First-principles data

tetragonal Ba3Pb2O7 (I4/mmm) by PBEsol (remark: doubtful) => hole effective mass (harmonic mean over directions) 1.057 m₀
cubic mercuric sulfate (F-43m) by WC (remark: doubtful) => hole effective mass (harmonic mean over directions) 8.001 m₀
GeSi3O8 (C2/m), +2.4% biaxial strain in the (001) plane, other dimensions held by PBEsol => hole effective mass (harmonic mean over directions) 1.309 m₀, average in-plane stress (tensile positive) 15.49 GPa
monoclinic Mg3Zn3SSe5 (Cm), under biaxial strain of +1.5% in the (001) plane by LDA => hole effective mass (harmonic mean over directions) 0.373 m₀, energy difference ΔE with respect to the unstrained lattice 3.438 meV atom⁻¹, average in-plane stress (tensile positive) 1.537 GPa
rhombohedral InAlS3 (R3c) by PBE => hole effective mass (harmonic mean over directions) 0.686 m₀
orthorhombic PbSrHfSnO6 (Pmmm) by SCAN (remark: doubtful) => hole effective mass (harmonic mean over directions) 1.552 m₀
rhombohedral SnSi5N8 (R-3m) by PBEsol (remark: doubtful) => hole effective mass (harmonic mean over directions) 0.984 m₀
monoclinic BiSbSe2Br2 (P2_1/m) by PBE+D3(BJ) => hole effective mass (harmonic mean over directions) 0.677 m₀